Calculated properties

reaction SiF₄* → SiF₃* + F* on Si-terminated ZrSi₂(021) (axes c < a < b)
functional: optB88-vdW//rev-vdW-DF2
remark: not checked against measurements
surface reaction energy ΔE, each adsorbate in its own cell: -0.81 eV

Si₃H₈* → SiH₃SiHSiH₃* + H* on the Si-terminated NbSi₂(10-12) surface with 7.8 CH₃/nm² preadsorbed, lateral cell area: 1.53 nm²
functional: optB88-vdW//rev-vdW-DF2
remark: not checked against measurements; the surface itself rearranges; it may split as it lands; the layer rearranges into a higher form than its reference, and a lower one may exist; an adsorbed state may be short-lived; may include a further rebuilding of the surface
surface reaction energy ΔE, each adsorbate in its own cell: 0.67 eV

the reaction ZrCp2Cl* → ZrCpCl* + (Cp)* on Al-terminated D023-ZrAl3(110)
functional: optB88-vdW//rev-vdW-DF2
remark: this method puts whole depositions too far uphill
surface reaction energy ΔE, each adsorbate in its own cell: -0.16 eV

reaction Al(CH3CH(CH2)CH3)(acac)* → Al(acac)* + CH3CH(CH2)CH3* on Al-terminated Ni2Al3(10-11), acac: acetylacetonate
functional: optB88-vdW//rev-vdW-DF2
remark: this method puts whole depositions too far uphill
surface reaction energy ΔE, each adsorbate in its own cell: 0.36 eV

bond cleavage in adsorbed SiIN(CH₃)₂ yielding SiN(CH₃)₂* + I* on the Mo/Si termination of tetragonal MoSi₂(110)
functional: rev-vdW-DF2
remark: not checked against measurements; an adsorbate has partly split
surface reaction energy ΔE, each adsorbate in its own cell: -0.07 eV

elementary reaction SiHCH₃* → CH₃* + SiH* on the Sc–Si termination of ScSi(010) (indices for a cell with c < a < b)
functional: RPBE//rev-vdW-DF2
remark: not checked against measurements
surface reaction energy ΔE, each adsorbate in its own cell: -0.34 eV

clean (0001) facet of α-phase Al₂O₃, reaction AlMe2* → AlMe* + Me* (further dissociation; following AlMe3 → AlMe2* + Me*; the grafted Al is bonded to three O of the surface), lateral cell area of 1.37 nm²
functional: RPBE//r2SCAN+rVV10
remark: not checked against measurements; other bonds change too
E_rxn: -0.59 eV

β-Si₃N₄(10-10) with 4.5 × 10¹⁴ NH₂/cm² and 4.5 × 10¹⁴ NH/cm², etch step (*N)3Si(NH2) + HF(g) + H2O(g) → (*N)3SiF + H2O(g) + NH3(g) (HF replacing NH2, with H2O as the proton's relay), 1.32 nm² slab model
functional: RPBE//r2SCAN+rVV10
remark: not checked against measurements
ΔE_rxn with reactants and products at infinite separation: -1.02 eV
rxn energy (sep. reactants → sep. products, best site found): -1.19 eV
energy of the adsorbed products relative to the separated reactants: -1.38 eV

TiN(111), with a full layer of NH in the places of the next N, reaction N-H* + BCl3 → N-BCl2* + HCl (first ligand exchange), lateral cell area of 0.93 nm²
functional: rev-vdW-DF2//r2SCAN+rVV10
remark: not checked against measurements
energy of the separated products relative to the separated reactants: -0.77 eV
reaction energy ΔE, separated reactants → adsorbed products (before desorption): -1.08 eV
product desorption energy: 0.31 eV

Ga₂O₃ with an amorphous structure, reaction Ga-O + NH3 → Ga-NH2 + H-O of one molecule with one Ga-O bond, single typical site: bond length 1.88 Å, Ga under attack with 4 O neighbors, departing O with 3 Ga neighbors and angles to the bond of 123° and 136°
functional: r2SCAN+rVV10
remark: this method missed its lab check on reaction energies; a learned potential made the glass; other bonds change too; the search is unsure in glasses with a metal; the attacked bond doesn't fully break
ΔrE relative to the infinitely separated molecule and glass, negative if exoergic: 0.38 eV

clean InP (110), reaction CBr4(g) → CBr3* + Br* (dissociative adsorption; CBr3 goes to the P atom and Br to the In atom) at two top atoms that face each other across a trough (bare In and bare P), lateral cell area of 1.47 nm²
functional: RPBE//r2SCAN+rVV10
remark: not checked against measurements; its electronic state is in doubt; other bonds change too
overall reaction energy, from the separated reactants to the product: -0.49 eV

C–H bond cleavage in EtCpH* to give (EtCp)* and H* over Rh(100), EtCpH: 1-ethylcyclopentadiene
functional: r2SCAN+rVV10//rev-vdW-DF2
remark: not checked against measurements
surface reaction energy ΔE, each adsorbate in its own cell: -0.87 eV